First-principles data

Task: estimate the r²SCAN on r²SCAN+rVV10 geometries result for a surface O atom (bonded to Si, and to Al of the adsorbate; 1.7 Å below the adsorbate-free surface's top heavy atom) beside reacted AlCl3 (split into AlCl2 (on O) and Cl (on Si)) on dehydrated a-SiO$_{2}$ (strained, exposed Si sites, 1.4 free OH nm⁻²) (areal coverage of 0.69 per square nanometer) (remark: one small patch, and a learned potential made the glass; the surface is metastable, as it has a lower form; other products may be lower).
Answer: initial-state Bader charge of O (no core hole) -1.62 e and Bader atomic charge q(O) in the core-hole final state, hole charge counted -0.90 e

Task: estimate the r²SCAN on r²SCAN+rVV10 geometries result for a surface O atom (bonded to 3 Hf, and to Hf of the adsorbate; 1.4 Å below the adsorbate-free surface's top heavy atom) beside reacted HfBr4 (split into Br3Hf (on Hf and O) and Br (on Hf)) on hydroxylated monoclinic HfO2(-111), with 2.3 terminal OH and 2.3 bridging OH per nm² (coverage 0.76 per nm²) (remark: other products may be lower).
Answer: initial-state Bader charge of O (no core hole) -1.33 e and Bader atomic charge q(O) in the core-hole final state, hole charge counted -0.82 e